| Formula | Symmetry | System | Theory | Remark | Result |
|---|---|---|---|---|---|
| Sc$_2$ZrC$_4$ | P4/mmm, #123 | - | DFT (PBEsol) | - | calculated electronic band gap 0.00 eV |
| RuOsAl$_4$ | F222, #22 | - | HSE06 hybrid DFT | - | net spin moment 0.00 Bohr magnetons per atom |
| CuPt$_2$TiO$_7$ | P-1, #2 | temperature: 300 | r²SCAN+U | without scattering by spins | largest principal value of the r2SCAN+U BTE lattice thermal conductivity tensor at 300 K 12.87 W/m-K; κ$_l$,avg (300 K, isotopically pure, BTE, r²SCAN+U) 10.82 W/m-K; lattice thermal conductivity along the a axis at 300 K from the Boltzmann transport equation with r2SCAN+U 11.20 W/m-K; r2SCAN+U phonon thermal conductivity in the b direction at 300 K from the Boltzmann transport equation 11.66 W/m-K; c-axis lattice thermal conductivity at 300 K from the Boltzmann transport equation with r2SCAN+U 8.24 W/m-K |
| Mg$_7$In$_4$ | P-6m2, #187 | - | r2SCAN meta-GGA | - | phonon-limited resistivity along the most conductive direction at 300 K 9.15 μΩ cm |
| LiHoMgWN$_4$ | P2$_1$/c, #14 | - | r2SCAN meta-GGA | 4f moments left out | net spin moment 0.00 Bohr magnetons per atom |
| Al$_2$SiAs$_2$Se$_2$ | P-42m, #111 | - | r²SCAN+rVV10 | - | mass per unit volume 4.04 g/cm3; energy relative to competing phases 76 meV per atom; cohesive energy E$_c$ 3.95 eV atom⁻¹ |
| La$_3$YW$_4$B$_{16}$ | Pm, #6 | (2 1 1) face | r2SCAN meta-GGA | may be polar | surface energy σ 2.27 J/m2 |
| Ca$_3$YbVO$_5$ | Cm, #8 | temperature: 300 | Boltzmann equation in r²SCAN+U | - | mean relative phonon linewidth at 300 K (r2SCAN+U) 1.6 %; relative contribution of phonon coherences to the lattice thermal conductivity at 300 K (BTE, r2SCAN+U) 2.84 % |